DFT results

1. surface-fluorinated (-111)-oriented monoclinic HfO2 (fluorine areal density 18.3 nm⁻²), C atom (bonded to 3 H and C; C-C 1.50 Å) of intact adsorbed Si(OEt)4, θ = 0.76 nm⁻²: PBEsol ΔSCF on r2SCAN+rVV10 geometries (remark: not checked against measurements; the surface is metastable, as it has a lower form; a bond of the surface opens) C 1s CLS referenced to C bonded to 3 H and C in the free Si(OEt)4 molecule 0.60 eV
2. bare amorphous Al2O3, C atom (bonded to 3 H and N; one of 2 alike) of intact adsorbed SiMe3(NMe2), coverage 0.90 per nm²: HSE06 ΔSCF on r2SCAN+rVV10 geometries (remark: not checked against measurements; one small patch, and a learned potential made the glass; at best metastable, as a reacted form is lower) C 1s core-level shift relative to C bonded to 3 H and one N in gas-phase SiMe3(NMe2) 0.65 eV
3. (101) surface of α-cristobalite SiO2 with a single-silanol density of 4.9 nm⁻², C atom (in C5H14OSbSiTe; bonded to 3 H and C) of the adsorbed product of the step O-Sb(OEt)2* + Te(SiMe3)2 → O-Sb(OEt)(Te(SiMe3))* + SiMe3(OEt) (earlier: Sb(OEt)3 binds at O-H and loses OEt as EtOH), θ = 0.61 nm⁻²: PBEsol ΔSCF on r2SCAN+rVV10 geometries (remark: not checked against measurements; the product may have lower forms; less sure, as electrons probably drifted into a level that the hole pulls down) core-level C 1s binding-energy shift (relative to C bonded to 3 H and C in gaseous Sb(OEt)3) -0.19 eV
4. clean Mo(110), C atom (bonded to 2 H and 2 C) of intact adsorbed Si(nPr)(OMe)3, θ = 0.65 nm⁻²: RPBE ΔSCF on r2SCAN+rVV10 geometries (remark: not checked against measurements; at best metastable, as a reacted form is lower; the hole is probably overscreened in this small cell; a charge-transfer final state, so the main line may lie higher) core-level C 1s binding-energy shift (relative to C bonded to 2 H and 2 C in gaseous Si(nPr)(OMe)3, after adding the adsorbate-free surface's work function) 0.49 eV
5. hydroxyl-covered monoclinic ZrO2(-111) with a bridging OH density of 4.5 × 10¹⁴ cm⁻², C atom (bonded to 2 H, C and Si) of intact adsorbed Si(nPr)Cl3, θ = 0.75 nm⁻²: r2SCAN ΔSCF on r2SCAN+rVV10 geometries (remark: not checked against measurements; partly dissociated, with a bond stretched by over 18%; at best metastable, as a reacted form is lower; a bond of the surface opens) core-level C 1s binding-energy shift (relative to C bonded to 2 H, C and Si in gaseous Si(nPr)Cl3) -2.34 eV, initial-state part of the C 1s shift (relative to C bonded to 2 H, C and Si in gaseous Si(nPr)Cl3) -1.19 eV, final-state (screening) part of the C 1s shift (relative to C bonded to 2 H, C and Si in gaseous Si(nPr)Cl3) -1.15 eV
6. clean NiSi(010) (Pnma setting, b the shortest axis), C atom (bonded to H and 2 C; one of 2 alike) of adsorbed MgCp2 (with a ligand detached from its metal), θ = 0.89 nm⁻²: PBEsol ΔSCF on r2SCAN+rVV10 geometries (remark: not checked against measurements; the thin slab distorts; the surface is metastable, as it has a lower form; partly dissociated, with a bond stretched by over 18%; at best metastable, as a reacted form is lower) core-level C 1s binding-energy shift (relative to C bonded to H, 2 C and Mg in gaseous MgCp2, after adding the adsorbate-free surface's work function) -0.93 eV
7. bare β-Si3N4(0001), C atom (bonded to 2 H, C and Al; one of 2 alike) of intact adsorbed AlEt3, coverage 0.67 per nm²: HSE06 ΔSCF on r2SCAN+rVV10 geometries (remark: not checked against measurements; the surface is metastable, as it has a lower form; at best metastable, as a reacted form is lower) binding-energy shift ΔE_B of the C 1s level relative to C with 2 H, C and Al as neighbors in gaseous Et3Al 0.13 eV
8. clean Ir(111), C atom (bonded to 3 H and C; one of 9 alike) of intact adsorbed Ta(NtBu)(NEt2)3, θ = 0.63 nm⁻²: RPBE ΔSCF on r2SCAN+rVV10 geometries (remark: not checked against measurements; a charge-transfer final state, so the main line may lie higher) core-level C 1s binding-energy shift (relative to C bonded to 3 H and C in gaseous Ta(NtBu)(NEt2)3, a mean over 9 such atoms, after adding the adsorbate-free surface's work function) 0.26 eV
9. pristine C54 TiSi2(001), C atom (in C3H8N; bonded to 3 H and C) of reacted Ti(NEtMe)4 (split into C9H24N3Ti (on Si and Ti) and C3H8N (on Ti)), θ = 0.64 nm⁻²: RPBE ΔSCF on r2SCAN+rVV10 geometries (remark: not checked against measurements; the thin slab distorts; the surface is metastable, as it has a lower form; other products may be lower) core-level C 1s binding-energy shift (relative to C bonded to 3 H and C in gaseous Ti(NEtMe)4, after adding the adsorbate-free surface's work function) -1.38 eV
10. adsorbate-free β-Ga2O3(010), C atom (bonded to 3 H and C; C-C 1.52 Å) of intact adsorbed acetylacetone (enol), θ = 0.73 nm⁻²: PBEsol ΔSCF on r2SCAN+rVV10 geometries (remark: not checked against measurements; the surface is metastable, as it has a lower form; at best metastable, as a reacted form is lower; a bond of the surface opens) carbon 1s core-electron binding energy shift (ΔCEBE) relative to the C site bonded to 3 H and one C in gaseous H(acac), 1.49 Å from its non-hydrogen neighbor -1.24 eV
11. Ru(0001), with a quarter layer of O in hcp hollows (2×2), C atom (in C8H20N2Si; bonded to 3 H and C; one of 4 alike) of reacted SiH2(NEt2)2 (split into C8H20N2Si (on O and Ru) and 2 × H (on Ru)), coverage 0.57 per nm²: PBEsol ΔSCF on r2SCAN+rVV10 geometries (remark: not checked against measurements; other products may be lower) core-level C 1s binding-energy shift (relative to C bonded to 3 H and C in gaseous SiH2(NEt2)2, after adding the adsorbate-free surface's work function) -0.16 eV
12. W(110) slab with a p(2×1) array of O adatoms in threefold-coordinated hollows (½ monolayer), C atom (in C6H14N; bonded to 3 H and C; one of 4 alike) of the adsorbed product of the step SiH3(NiPr2) → SiH3* + NiPr2*, θ = 0.88 nm⁻²: RPBE ΔSCF on r2SCAN+rVV10 geometries (remark: not checked against measurements; the product may have lower forms) C 1s CLS (reference: C bonded to 3 H and C in SiH3(NiPr2) gas, adsorbate-free surface WF added) -0.99 eV
13. SiO2/4H-SiC(1-100), C atom (bonded to 1 C at 1.73 Å and 3 Si at 1.90 to 2.00 Å; bonded to the added C; 1.2 Å into the 4H-SiC from the interface) at C on Si's site (charge 0; 2.0 Å into the 4H-SiC from the interface) in a stack: HSE06 ΔSCF (remark: atoms' shifts narrowly missed their lab check; one small model of the interface) C 1s core-level shift (CLS) referenced to the same atom in the defect-free cell 0.60 eV
14. bare Ge(100) p(2×2) surface with tilted dimers, C atom (in C6H18N3Ti; bonded to 3 H and N; one of 6 alike) of the adsorbed product of the step Ti(NMe2)4 → Ti(NMe2)3* + NMe2*, θ = 0.78 nm⁻²: HSE06 ΔSCF on r2SCAN+rVV10 geometries (remark: not checked against measurements; the product may have lower forms) core-level C 1s binding-energy shift relative to C bonded to 3 H and N in gaseous Ti(NMe2)4, a mean over 8 such atoms -0.22 eV
15. hydroxylated wurtzite ZnO(0001), with 5.6 bridging OH per nm², C atom (in C6H18HfN3; bonded to 3 H and N; one of 6 alike) of the adsorbed product of the step O-H* + Hf(NMe2)4 → O-Hf(NMe2)3* + HNMe2, coverage 0.92 per nm²: r2SCAN ΔSCF on r2SCAN+rVV10 geometries (remark: not checked against measurements; the slab has an unscreened polarization field; the product may have lower forms) core-level shift of C 1s, referenced to C bonded to 3 H and N in isolated Hf(NMe2)4, mean of 8 such atoms -1.94 eV, ΔBE_initial(C 1s) vs. C bonded to 3 H and N in gas-phase Hf(NMe2)4, 8-atom mean -1.14 eV, final-state relaxation contribution to the C 1s BE shift with respect to C bonded to 3 H and N in the gas-phase tetrakis(dimethylamido)hafnium molecule, averaged over 8 such atoms -0.80 eV
16. pristine TiN (100) facet, C atom (in C2H5; bonded to 2 H and C, and to Ti of the surface) of the adsorbed product of the step ZnEt2 → ZnEt* + Et*, θ = 0.86 nm⁻²: PBEsol ΔSCF on r2SCAN+rVV10 geometries (remark: not checked against measurements; the product may have lower forms) C 1s CLS (reference: C bonded to 3 H and C in gas-phase Et2Zn, work function φ of the adsorbate-free surface added) -4.25 eV